Simulation summary

Q: What does r²SCAN+U give for NbMn3O8 [Cc]?
A: The bulk modulus B is 128 GPa.

Q: What does r²SCAN give for HfTa4B6 [Cmmm]?
A: The bulk modulus B is 291 GPa.

Q: What does r²SCAN+rVV10 give for MgXe2F16As2 [Pbam]?
A: The bulk modulus B is 16 GPa.

Task: estimate the r²SCAN result for Sc2ZnIn [Fm-3m].
Answer: bulk modulus B 77 GPa